Simulation summary

RPBE on rescaled r2SCAN geometries predicts that an excess fluorine atom in a-Mo2C (mean across supercells, equilibrium occupancy θ = 0.5 at the most stable site, ideal F2 gas) (remark: not checked against measurements; a most stable site has a host atom moved to another place, and a lower one may have been missed; a site's energy may be too low, if the glass itself settled; a learned potential made the glass) has a decadic logarithm of the 25 °C gas pressure in bars of -32.0, a decadic logarithm of the 100 °C gas pressure in bars of -23.8 and a decadic logarithm of the 400 °C gas pressure in bars of -9.4.
r2SCAN gives an excess hydrogen atom in a-Mo2C (mean across supercells, equilibrium occupancy θ = 0.5 at the most stable site, ideal H2 gas) (remark: not checked against measurements; a learned potential made the glass) a decadic logarithm of the 25 °C gas pressure in bars of 2.1, a decadic logarithm of the 100 °C gas pressure in bars of 3.0 and a decadic logarithm of the 400 °C gas pressure in bars of 4.7.